Computed values

Q: What does r2SCAN on HSE06 geometries give for a Ge-for-Al substitution complexed with a Be-for-Al substitution in wurtzite AlN (charge +1, spin 1/2, about C1 symmetry, nucleus: Al with 4 N at 1.87 to 1.90 Å, 1.89 Å from the atom with the most spin)?
A: The quadrupole coupling eQVzz/h of ²⁷Al is 4.86 MHz and the net spin on the atom (in its Voronoi cell) is -0.004 electrons.